With hybrid DFT (HSE06), we obtain for V₃CrMn (#15) a near-Fermi-level density of states (DOS, window half-width ≈ 0.4 eV) of 0.532 states/eV per atom.
Calculations on FeCo₅Ga₆ (#12) with DFT-PBEsol yield a near-Fermi-level density of states (DOS, window half-width ≈ 0.4 eV) of 0.517 states/eV per atom.
With DFT-PBEsol, we obtain for a neutral vacancy on the Sb sublattice (V_Sb) (next to 10 Ti) in Ti₁₀CuSb₅ (#5) (32-atom supercell) a near-Fermi-level density of states (DOS, window half-width ≈ 0.4 eV) of 1.037 states/eV per atom.
With DFT (r2SCAN), we obtain for a neutral Pd antisite on the Ir site (Pd_Ir) in Y₃Ir₂Pd (#65) (24-atom supercell) a near-Fermi-level density of states (DOS, window half-width ≈ 0.4 eV) of 0.444 states/eV per atom.
With rVV10, we obtain for As substituting for Te in HfTaSe3Te (P3m1) (1 in 4) a near-Fermi-level density of states (DOS, window half-width ≈ 0.4 eV) of 0.376 states/eV per atom.
With DFT (r2SCAN), we obtain for a neutral O interstitial (Oᵢ) in BaVO₂H (#123) (30-atom supercell) a near-Fermi-level density of states (DOS, window half-width ≈ 0.4 eV) of 0.253 states/eV per atom, an electron spin polarization in an energy window around E_F of 99.97 %, a net spin magnetic moment per cell of 12 μB and a largest atomic spin magnetic moment of 1.576 μB.
With DFT (r2SCAN), we obtain for Mo substituting for Ti in Ti2WNi (Fm-3m) (1 in 16) a near-Fermi-level density of states (DOS, window half-width ≈ 0.4 eV) of 0.650 states/eV per atom.
Calculations on MoCr₄Ir (#216) with SCAN yield a near-Fermi-level density of states (DOS, window half-width ≈ 0.4 eV) of 0.919 states/eV per atom.
With DFT (r2SCAN), we obtain for Co substituting for Ni in MoNi2Cu (P4/mmm) (1 in 16) a near-Fermi-level density of states (DOS, window half-width ≈ 0.4 eV) of 0.788 states/eV per atom.
Calculations on a neutral Sr vacancy (20-fold site) in Sr3Ag2Ga7 (C2/m) (36-atom cell) with DFT-PBEsol yield a near-Fermi-level density of states (DOS, window half-width ≈ 0.4 eV) of 0.388 states/eV per atom.
Calculations on RuCo₂Ni (#123) with hybrid DFT (HSE06) yield a near-Fermi-level density of states (DOS, window half-width ≈ 0.4 eV) of 0.392 states/eV per atom, an electron spin polarization in an energy window around E_F of -43.52 % and a largest atomic spin magnetic moment of 2.182 μB.
Calculations on a Br-on-Se substitution (Br_Se) in ordered YTe₀.₅Se₀.₅ (#160) (substitution level 1/7) with rVV10 (remark: doubtful) yield a near-Fermi-level density of states (DOS, window half-width ≈ 0.4 eV) of 0.491 states/eV per atom.
With HISS, we obtain for a neutral Sn antisite on the Ni site (Sn_Ni) (next to 4 Cu, 4 Ni and 4 Sn) in Ni₃Cu₃Sn₂ (#47) (32-atom supercell) a near-Fermi-level density of states (DOS, window half-width ≈ 0.4 eV) of 0.281 states/eV per atom.
With DFT (r2SCAN), we obtain for a Cd-on-Ga substitution (Cd_Ga) in ScAuGa (#187) (substitution level 1/12) a near-Fermi-level density of states (DOS, window half-width ≈ 0.4 eV) of 0.441 states/eV per atom.
With BEEF-vdW, we obtain for a La-on-Ca substitution (La_Ca) in Ca₂RhAl₃ (#166) (substitution level 1/8) a near-Fermi-level density of states (DOS, window half-width ≈ 0.4 eV) of 0.535 states/eV per atom.
With hybrid DFT (HSE06), we obtain for Cl substituting for S in WC-type HfS (P-6m2) (1 in 18) a near-Fermi-level density of states (DOS, window half-width ≈ 0.4 eV) of 0.214 states/eV per atom.